Computed values

- MoCp(NO) adsorbed on Mo(110): rev-vdW-DF2 (remark: this method missed its lab check) formation energy w.r.t. Mo(s) + CH4(g) + NH3(g) + H2O(g) + H2(g) 4.88 eV
- CH2OH on Ru(0001) in the presence of preadsorbed EtCp (1.9 ligands/nm²), surface cell area 1.59 nm²: optB88-vdW//rev-vdW-DF2 (remark: the same calculation in rev-vdW-DF2 missed its lab check on clean surfaces) E_f [CH4(g)/H2O(g)/H2(g) reference] 0.96 eV
- CH3C(O)CHC(CH2)O adsorbed on Rh(111) precovered with 2.5 I per nm², 1.57 nm² cell: rev-vdW-DF2 (remark: this method missed its lab check on clean surfaces) E_f [CH4(g)/H2O(g)/H2(g) reference] 4.39 eV
- an O vacancy holding one H in amorphous InGaZnO4 of low density (4.75 g/cm³), mean over sites, Fermi level at the conduction band minimum, against ½O2 and ½H2: HISS (remark: a learned potential made the glass; not checked against measurements; some of its traps are shallow in r2SCAN, and may ionise in a larger cell) formation energy of the defect in the -1 charge state 4.12 eV
- CH3C(C)CH2 on Ir(111): optB88-vdW//rev-vdW-DF2 (remark: the same calculation in rev-vdW-DF2 missed its lab check) ΔE_form (ref. CH4(g) and H2(g)) 2.75 eV